Simulation summary

LDA predicts that W5Cr (C2/m) (remark: doubtful: it includes the strain energy of another functional's geometry) has an energy of formation of 0.07 eV per atom.
r2SCAN predicts that the Pt<sub>2</sub>PdSi<sub>4</sub>(10-11) surface (R-3m) (9.9 Å thick) has a work function of 4.96 eV.
r2SCAN+rVV10 gives CoNiCu2 (P3m1) a density of states within about 0.4 eV of the Fermi level of 0.691 states/eV per atom, a spin polarisation near the Fermi level of -59.58 % and a largest spin moment on one atom of 1.976 μB.
HSE06 gives the Sc<sub>5</sub>GeS<sub>4</sub>(001) surface (I4/m) (10.4 Å thick) (remark: doubtful: it includes the strain energy of another functional's geometry) a surface energy of 0.61 J/m².
optB88-vdW predicts that Zr3Ge2 (P4/mbm) has a density of states within about 0.4 eV of the Fermi level of 0.727 states/eV per atom.
mBEEF gives a neutral Hg interstitial (Hg<sub>i</sub>) in CdHg<sub>2</sub>S<sub>2</sub>Se (C2) (24-atom cell, chemical potentials of the pure elements) (remark: doubtful: it includes the strain energy of another functional's geometry) a defect formation energy of 2.35 eV.
HSE06 predicts that the GaAl<sub>2</sub>PSb<sub>2</sub>(100) surface (Imm2) (8.4 Å thick) has a computed band gap of 1.56 eV.
PBEsol gives the BaRh<sub>2</sub>Zn(11-20) surface (R-3m) (6.6 Å thick) a computed band gap of 0.00 eV.
HSE06 predicts that an As-on-Se substitution (AsSe) in Ba<sub>3</sub>SeF<sub>3</sub> (R-3) (1 out of 4) has a computed widest gap near the Fermi level of 0.597 eV, a computed gap between filled and empty levels of 0.108 eV, a net spin moment of the cell of 1 μB and a largest spin moment on one atom of 0.013 μB.
HSE06 gives AgZn<sub>2</sub>TlS<sub>4</sub> (I-42m) an energy of formation of -0.55 eV per atom.
N12 gives BaCu<sub>2</sub>InS<sub>4</sub> (I-42m) a volume of 21.6 Å³ per atom.
HSE06 gives the SnGeSe<sub>4</sub>(101) surface (P-42c) (15.1 Å thick) a computed band gap of 1.18 eV.
LDA gives the neutral Ge vacancy (VGe) (9-fold site) in Y<sub>2</sub>Ge<sub>3</sub> (Immm) (yttrium-rich, 25 atoms/cell) (remark: doubtful: it includes the strain energy of another functional's geometry) a defect formation energy of 0.13 eV.
HSE06 predicts that the nickel selenite(100) surface (Pnma) (8.8 Å thick) (remark: not the ground state) has a largest spin moment on one atom of 1.778 μB.
SOGGA predicts that the neutral Pd vacancy (VPd) (next to 2 As) in PtPd<sub>8</sub>As<sub>2</sub> (P-1) (33-atom cell, chemical potentials of the pure elements) (remark: doubtful: it includes the strain energy of another functional's geometry) has a defect formation energy of 1.40 eV.
SG4 predicts that the ScNiC<sub>2</sub>(100) surface (P4/nmm) (6.7 Å thick) has a computed band gap of 0.00 eV.
r2SCAN+D3(BJ) predicts that an As-on-Se substitution (AsSe) (site 6 of 6) in TaW<sub>3</sub>Se<sub>6</sub>Te<sub>2</sub> (P3m1) (1 out of 18) has a lattice constant a of 3.394 Å, a lattice constant c of 26.41 Å, a mean distance from the doped site to its 3 nearest neighbours of 2.536 Å and a change in volume per atom of -0.518 %.
mBEEF predicts that the (110) surface of Y2CuGa (Fm-3m) (4.9 Å film) (remark: doubtful) has a work function of 3.53 eV.
PBEsol predicts that a B-on-Ga substitution (BGa) (site 1 of 2) in In<sub>2</sub>GaSb<sub>3</sub> (P3m1) (1 out of 8) has a substitution energy of 2.28 eV.
PBEsol+SOC gives Sc3Sn (Pm-3m) a density of states within about 0.4 eV of the Fermi level of 1.601 states/eV per atom.
HSE06 predicts that a Se-on-Si substitution (SeSi) (site 2 of 2) in 4H-silicon carbide (1 out of 16) has a computed widest gap near the Fermi level of 1.160 eV and a computed gap between filled and empty levels of 0.000 eV. In experiments on undoped SiC (4H, P63mc), the band gap is 3.26 eV (300 K).
SCAN+rVV10 gives Ge substituting for N in PNF2 (Cmc21) (1 in 8) a net spin moment of the cell of 1 μB and a largest spin moment on one atom of 0.334 μB.
r2SCAN gives the LaPd<sub>4</sub>Sn<sub>2</sub>(100) surface (P4<sub>2</sub>/mnm) (4.0 Å thick) a density of states within about 0.2 eV of the Fermi level of 0.719 states/eV per atom.
r2SCAN predicts that the Pd<sub>2</sub>Cu<sub>2</sub>InSn(100) surface (I4mm) (3.8 Å thick) has a surface energy of 1.12 J/m².
r2SCAN gives the (10-11) surface of Ta2Nb5Co6 (R-3m) (8.4 Å film) a work function of 4.26 eV.
MS-PBEl predicts that the (100) surface of CaLa2Ni2 (Cmmm) (8.3 Å film) (remark: doubtful: it includes the strain energy of another functional's geometry) has a surface energy of 0.74 J/m².
r2SCAN+D3(BJ)-ATM gives the MoVC<sub>2</sub>(10-10) surface (P-3m1) (9.9 Å thick) a computed band gap of 0.00 eV.
SevenNet-l3i5+D3(BJ) (machine-learned potential) predicts that a neutral O vacancy (next to 1 Si) in Zn2Si3O8 (C2/m) (39-atom cell, from the pure elements) has a defect formation energy of 3.93 eV.
MACE-MPA-0 (machine-learned potential) gives KRuPb2O6 (P21/c) (remark: doubtful) a volume of 15.6 Å³ per atom.
optB88-vdW predicts that YCuSnS3 (Ama2) has an energy of formation of -1.26 eV per atom.
r2SCAN+D3(BJ) gives the Zr<sub>2</sub>RuGe<sub>2</sub>(100) surface (P4/mbm) (9.7 Å thick) a surface energy of 2.34 J/m².
r2SCAN+rVV10 predicts that a Se-on-Mg substitution (SeMg) in chalcopyrite magnesium germanium arsenide (1 out of 10) has a computed widest gap near the Fermi level of 1.137 eV and a computed gap between filled and empty levels of 1.137 eV.